DFT results

| compound | space group | theory | result |
|---|---|---|---|
| GaInPdBa | No. 160 | r2SCAN | ρ0λ within the basal plane 13.90 10⁻¹⁶ Ω m²; product of resistivity and electron mean free path along the c direction 19.78 10⁻¹⁶ Ω m² |
| TiPt2Ni | I-4m2 | r2SCAN | ρ0λ within the basal plane 14.99 10⁻¹⁶ Ω m²; product of resistivity and electron mean free path along the c direction 12.27 10⁻¹⁶ Ω m² |
| CuPt₂Ta | No. 139 | r2SCAN | ρ0λ within the basal plane 34.31 10⁻¹⁶ Ω m²; product of resistivity and electron mean free path along the c direction 21.64 10⁻¹⁶ Ω m² |
| RuW₄ | No. 87 | PBEsol | ρ0λ within the basal plane 8.474 10⁻¹⁶ Ω m²; product of resistivity and electron mean free path along the c direction 6.104 10⁻¹⁶ Ω m²; Poisson's ratio (Hill) 0.317; polycrystalline longitudinal elastic wave velocity vl 5.234 km/s; polycrystalline transverse sound velocity 2.710 km/s; Debye temperature from elastic wave velocities 363.6 K |